Calculated properties

We ran transition-state theory on HSE06-D3(BJ)//r2SCAN+rVV10 on the reaction Zn-O-H* + InMe3 → Zn-O-InMe2* + CH4 (next cycle's ligand exchange; following O-H* + ZnMe2 → O-ZnMe* + CH4 and then O-ZnMe* + H2O → O-Zn(OH)* + CH4; the grafted Zn is bonded to one O and one OH of the surface) on (101) surface of α-cristobalite SiO2 with 4.9 Q³ silanols per nm² (1.63 nm² cell) (remark: r2SCAN+rVV10 missed its lab check on barriers; a lower path may exist) and found that its log10(k/s⁻¹) from the adsorbed state at 400 °C is 6.3.

We ran transition-state theory on HSE06-D3(BJ)//r2SCAN+rVV10 with a CCSD(T) cluster correction on the reaction Si-H* + BMe3 → Si-BMe2* + CH4 (ligand exchange on a hydrogen-ended surface) on Si(100)-(2×1), with one H on each dimer atom (1.18 nm² cell) (remark: not checked against measurements) and found that its log10(k/s⁻¹) from the adsorbed state at 300 °C is 0.1 and its log10(k/s⁻¹) from the adsorbed state at 400 °C is 1.6.